* Ti2Ag (I4/mmm), -2% uniaxial strain along [100]: GGA-PBEsol theoretical bandgap 0.00 eV